formula	space group	system	functional	remark	work function [eV]
4Hb-TaSe2	P63/mmc	sheet, 4 layers	rev-vdW-DF2	doubtful	5.6
CoNiGeSi	P2₁/m	(010)-oriented surface, 6.5 Å film	LDA	-	4.6
CoPd2Ni	Pmm2	(110) surface, 8.5 Å film	RPBE	-	4.8
NaCl-type yttrium monobismuthide	-	(001)-oriented surface, 6.3 Å film	PBEsol	-	4.1
pyrite-type palladium diarsenide	-	(001)-oriented surface, 12.0 Å film	optB88-vdW	-	5.1
FeCoNi	P3m1	(112̄0)-oriented surface, 4.9 Å film	PBEsol	-	4.4
titanium(IV) carbide	-	(001)-cut slab, about 9 Å thick, with Hf for the outermost Ti	PBE	-	3.9
FeSi-type ruthenium monosilicide	-	(001)-oriented surface, 4.7 Å film	RPBE	-	4.5
CrN	P-6m2	(11-20) surface, 8.0 Å film	r2SCAN+rVV10	doubtful	4.3
HfW₂CrN₂	P4mm	(110)-oriented surface, 4.3 Å film	LDA	doubtful	4.2
CoPd	P3̄m1	(101̄0)-oriented surface, 6.8 Å film	LDA	-	5.4
sodium iron arsenide	-	(100)-cut slab, about 8 Å thick (on the ordered crystal's own axes), with Sn for the outermost As	r2SCAN	doubtful	3.5
iron monosulfide	P4/nmm	isolated sheet, 5 layers	PBE+D3(BJ)	doubtful	4.8
C54 TiGe2	Fddd	(001) surface, 8.7 Å film	PBEsol	-	4.1
Fe₆Co₅Ni	Cmmm	(010)-oriented surface, 11.9 Å film	PBEsol	-	4.9
NiFe	R3̄m	(112̄0)-oriented surface, 3.8 Å film	PBE	-	4.2